{"formula": "amorphous SiO2 with 4.1 F per nm²", "case": "etch step (*O)SiF3 + Cl(g) → *O• + SiClF3(g) (Cl• breaking the last Si-O back bond, from the Si side; once the site has reacted with 1 HF), at a site where one Si atom starts bonded to F at 1.56, F at 1.56, F at 1.57, O at 1.60 Å, 1.45 nm² cell", "xc": "HSE06-D3(BJ)//r2SCAN+rVV10", "remark": "this method missed its lab check on barriers; one patch of a glass that a learned potential made; one site of one small amorphous model; semilocal DFT tends to lower or remove radicals' barriers; the surface is metastable, as it has a lower form", "activation barrier relative to the adsorbed state [eV]": 1.16, "E_TS − E_products(ads) [eV]": 0.06, "overall barrier including desorption (largest rise from any state to a later one) [eV]": 1.51}
{"formula": "Ge(111), with one Br on each top Ge atom", "case": "etch step (*Ge)3GeBr + HCl(g) → (*Ge)2GeBrCl + *GeH (HCl breaking the Ge-Ge back bond), 1.25 nm² cell", "xc": "HSE06-D3(BJ)//r2SCAN+rVV10", "remark": "r2SCAN+rVV10 missed its lab check on barriers", "activation barrier relative to the adsorbed state [eV]": 3.38, "energy of the TS referenced to the separated reactants [eV]": 3.18, "activation energy of the reverse reaction [eV]": 1.41, "effective activation energy E_a,eff (largest uphill climb from any state to a later one) [eV]": 3.38}
{"formula": "otherwise clean Si(001)-(2×1) surface", "case": "reaction Ge2H5* → GeH2* + GeH3* (decomposition of an adsorbed fragment; the group's GeH3 moves to a surface Si atom that is bonded to its site, and its Ge atom bonds to a surface Si atom that is bonded to its site) at neighbouring atoms of two dimers in one row (Si-Ge2H5 and Si-H), surface cell area 2.36 nm²", "xc": "rev-vdW-DF2//r2SCAN+rVV10", "remark": "r2SCAN+rVV10 missed its lab check on barriers; a state with two lone dangling bonds may have a lower, spin-polarized form; other bonds change too; the reference surface relaxed to a lower form", "activation barrier [eV]": 0.54}